Simulation summary

Within BEEF-vdW, Al5Cu2AgNi2 in C2/m (remark: doubtful: it includes the strain energy of another functional's geometry) is found to have an energy of formation of -0.30 eV/atom.
Mn2V3GaS8 in R-3m was studied in r²SCAN (remark: not the ground state), where its bulk modulus equals 86 GPa.
AgCuSiSSe2 in P2_1 was studied in HSE, where its energy of formation equals -0.43 eV/atom.
Co6BPb2 in P-62m was studied in PET-OMat-S (machine-learned potential), where its shear modulus (Hill average) equals 16.62 GPa, its Young's modulus (Hill average) equals 47.25 GPa, its elastic constant C11 equals 119.8 GPa, its elastic constant C12 equals 107.8 GPa, its elastic constant C13 equals 78.17 GPa and its elastic constant C33 equals 136.6 GPa.